Crystal & Symmetry & System & Theory & Remark & Result \\
\hline
CrMn$_{2}$Ga & No. 225 & ε$_{biax}$ = +2.4% in the (001) plane, all other strains zero & r²SCAN & doubtful: the run may have ended in a false, metastable or unconverged electronic or spin state; without LO-TO splitting & top zone-centre optical mode 251 cm-1 \\
AlIn$_{2}$GaTe$_{2}$SeS & No. 8 & - & rVV10 & - & heat of formation -0.5 eV/atom \\